First-principles data

| formula | space group | functional | result |
|---|---|---|---|
| tetragonal AlCd2AgTe4 | I-42m | r²SCAN+rVV10 | formation energy -0.5 eV per atom |
| MgBeO2 | P3m1 | r2SCAN | net spin moment 0.0 μ_B/atom |
| monoclinic Ta2AuCuSe5 | P21/m | r²SCAN+rVV10 | formation energy -0.6 eV per atom |
| cubic Rh7MnSc8 | Pm-3m | r2SCAN | formation energy -0.9 eV per atom |
| (0 0 1) monoclinic As2Se2S surface | C2/m | r²SCAN+rVV10 | surface energy γ 0.3 J m-2 |
| tetragonal ScSr2O3Cl | P4/nmm | r²SCAN+rVV10 | cell volume per atom 17 Å3/atom |
| trigonal TiIBr | P3m1 | HSE06 | calculated bandgap energy 2.5 eV |
| orthorhombic SnPa | Immm | r²SCAN+rVV10 | mass density 9.62 g cm⁻³; ΔE vs. competing phases 257 meV per atom; atomisation energy per atom 5.22 eV per atom; total density of states (TDOS) at E_F 1.17 per eV per atom |